Computed values

At the MACE-MPA-0 (machine-learned potential) level, calcium silicon nitride (space group I-42d, #122) shows a formation energy of -1.28 eV per atom.

According to DFT-PBEsol, RhNi3Cu4 (space group I4/mmm, #139) has a formation energy of 0.08 eV per atom.

According to DFT (r2SCAN), AgNi6Au (space group P4/mmm, #123) (remark: doubtful: it includes the strain energy of another functional's geometry) has a formation energy of 0.19 eV per atom.

At the DFT (r2SCAN) level, NbMoB2 (space group Amm2, #38) shows a formation energy of -0.69 eV per atom.

At the BEEF-vdW level, Cu5Pt3 (space group P4/mmm, #123) (remark: doubtful: it includes the strain energy of another functional's geometry) shows a formation energy of -0.09 eV per atom.

According to DFT (r2SCAN), Be2SnPbPAs3 (space group P1, #1) has a formation energy of -0.19 eV per atom.

According to DFT (LDA), VPt4Ge3 (space group I4/mmm) has a formation energy of -0.21 eV per atom.

At the DFT-PBEsol level, Ag2CdSnS2Se2 (space group P1, #1) shows a formation energy of -0.24 eV per atom.

According to SOGGA11, carbon diselenide (space group P-3m1, #164) (remark: doubtful: it includes the strain energy of another functional's geometry) has a formation energy of 1.48 eV per atom.

At the DFT-PBEsol level, Nb4MnRu (space group Pmmn) shows a formation energy of -0.13 eV per atom.

At the vdW-DF2 level, Cu4InSn2Sb (space group I4/mmm, #139) shows a formation energy of 0.16 eV per atom.

According to DFT (r2SCAN), TeSe (space group F-43m, #216) has a formation energy of 0.56 eV per atom.